Computed values

Calculations on a (010)-oriented surface of ordered Ga0.6Al0.4P0.2As0.8 (Cm, #8) (film thickness 4.0 Å) with r2SCAN+D3(BJ)-ATM yield a surface energy of 0.8 J/m².
Calculations on a (010)-oriented surface of Ag3Cd2BiO6 (C2/m, #12) (film thickness 10.1 Å) with v2-sregTM (remark: doubtful: the gap is so narrow that the bands may be crossed or inverted) yield a calculated smallest direct gap of 0.074 eV.